Simulation summary

## tetragonal LuO4Ta in P-4m2
GGA-PBE results
remark: without LO-TO splitting
highest phonon wavenumber at q = 0 (without LO–TO splitting): 648 cm-1

## monoclinic Na6O8SiW in P2
PET-OMat-S (machine-learned potential) results
Voigt–Reuss–Hill shear modulus: 28.11 GPa
Hill-averaged Young's modulus: 72.39 GPa

## rhombohedral B6N5P in R32, under 4 GPa
GFN1-xTB (tight binding) results
mh* (harmonic average over directions): 0.678 m₀

## B1 AsHo, +3% biaxial (110) strain at constant perpendicular cell length
GGA-PBE results
remark: not the ground state; doubtful
density of states within about 0.2 eV of the Fermi energy: 8.611 states/eV per atom
spin polarization ratio near the Fermi energy: -97.21 %

## trigonal ordered Si0.5Ge0.5 in P3m1
GGA-PBEsol results
computed min. direct gap: 0.436 eV

## wurtzite AlAs in P63mc, -3% biaxial strain in the (10-10) plane
GGA-PBEsol results
lowest Γ-point phonon frequency excluding acoustic modes (imaginary reported as negative): 57.12 cm-1

## trigonal Be3Cd3SSe5 in P3m1, biaxially strained by -3% in the (0001) plane
GGA-PBE results
V/N: 21.6 Å³/atom

## tetragonal CdCuO2 in P4/mmm
RPBE results
density of states within about 0.2 eV of the Fermi energy: 0.195 states/eV per atom
average band velocity magnitude at EF: 6.137 10⁵ m/s